{"formula": "rhombohedral cadmium chloride (CdCl2)", "sg": "R-3m", "case": "free-standing 2D crystal, 1-layer-thick film", "xc": "PBE", "remark": "doubtful: it includes the strain energy of another functional's geometry", "ΔH_f [eV per atom]": -1.14}
{"formula": "chalcopyrite ZnSnP2", "sg": "I-42d", "xc": "rev-vdW-DF2", "remark": "doubtful: it includes the strain energy of another functional's geometry", "ΔH_f [eV per atom]": -0.19, "lab value": "formation enthalpy -0.224 eV/atom"}
{"formula": "pyrite-type RhSe2", "sg": "Pa-3", "xc": "PET-OMAD-S (machine-learned potential)", "ΔH_f [eV per atom]": -0.47}
{"formula": "monoclinic hafnium tin tungsten oxide (HfSnW2O10)", "sg": "Cm", "xc": "rev-vdW-DF2", "remark": "doubtful: it includes the strain energy of another functional's geometry", "ΔH_f [eV per atom]": -2.36}
{"formula": "hexagonal Sc-Os compound ScOs2", "sg": "P6_3/mmc", "xc": "PBE", "ΔH_f [eV per atom]": -0.37}
{"formula": "tetragonal Pr-Au-Al compound PrAu2Al2", "sg": "P4/nmm", "xc": "PET-OMat-S (machine-learned potential)", "ΔH_f [eV per atom]": -0.77}
{"formula": "trigonal potassium sodium niobium oxide (KNa2Nb3O9)", "sg": "P3m1", "xc": "AM05", "remark": "doubtful: it includes the strain energy of another functional's geometry", "ΔH_f [eV per atom]": -2.54}
{"formula": "monoclinic hafnium titanium sulfide (Hf3TiS8)", "sg": "P2/m", "case": "free-standing 2D crystal, 1-layer-thick film", "xc": "PET-MAD-S 1.6+D3(BJ) (machine-learned potential)", "ΔH_f [eV per atom]": -1.73}
{"formula": "tetragonal SrZrO3", "sg": "I4/mcm", "xc": "vdW-DF-cx", "remark": "doubtful: it includes the strain energy of another functional's geometry", "ΔH_f [eV per atom]": -3.50, "lab value": "SrZrO3 (Pnma): formation enthalpy -1767.3 kJ/mol (298 K)"}
{"formula": "monoclinic tungsten molybdenum platinum telluride (W2MoPtTe8)", "sg": "Pm", "xc": "PBE", "remark": "doubtful: it includes the strain energy of another functional's geometry", "ΔH_f [eV per atom]": -0.05}
{"formula": "ZrTaSnSe5S", "case": "free-standing 2D crystal", "xc": "PBE", "ΔH_f [eV per atom]": -0.83}
{"formula": "HfZr3S2Se4Te2", "case": "free-standing 2D crystal", "xc": "PET-OMAD-S (machine-learned potential)", "ΔH_f [eV per atom]": -1.27}
{"formula": "monoclinic BiSbGa2Te6", "sg": "Pm", "case": "free-standing 2D crystal, 1-layer-thick film", "xc": "r2SCAN", "remark": "doubtful: it includes the strain energy of another functional's geometry", "ΔH_f [eV per atom]": -0.24}
{"formula": "CsCl-type LiAg", "sg": "Pm-3m", "xc": "PET-MAD-S 1.6 (machine-learned potential)", "ΔH_f [eV per atom]": -0.17}
{"formula": "rhombohedral titanium lead bismuth oxide (Ti2PbBiO6)", "sg": "R3", "xc": "r2SCAN", "remark": "doubtful: it includes the strain energy of another functional's geometry", "ΔH_f [eV per atom]": -2.35}
{"formula": "tetragonal Cu4SiGeO8", "sg": "I-4m2", "xc": "vdW-DF-cx", "ΔH_f [eV per atom]": -1.18}